1. gaseous Ti(CH2tBu)Cl3⁻, doublet, anion of: trichloro(neopentyl)titanium: ωB97X-D3(BJ) Hirshfeld charge on the Ti atom 0.29 e, Hirshfeld charge on the neopentyl ligand -0.32 e, least positive Hirshfeld charge on one Cl atom -0.34 e, most positive Hirshfeld charge on one Cl atom -0.30 e, Hirshfeld spin population on the Ti atom 0.91, Hirshfeld spin population on the neopentyl ligand 0.02
2. gaseous Ti(tBu)(OMe)3⁺, doublet, cation of: (tert-butyl)trimethoxotitanium: ωB97X-D3(BJ) Hirshfeld charge on the Ti atom 0.66 e, Hirshfeld charge on the tert-butyl ligand 0.48 e, Hirshfeld charge on each methoxo ligand -0.05 e, Hirshfeld spin population on the Ti atom 0.22, Hirshfeld spin population on the tert-butyl ligand 0.78, Hirshfeld spin population on each methoxo ligand 0